Task: estimate the PET-OMAD-S (machine-learned potential) result for Pt6TaGeSi (P-6) (remark: doubtful: the cell and its end members may not have kept one structure).
Answer: enthalpy of mixing ΔH_mix from the P-6 end members Pt6Ge2Si and Pt6Ta2Si 29.80 meV atom⁻¹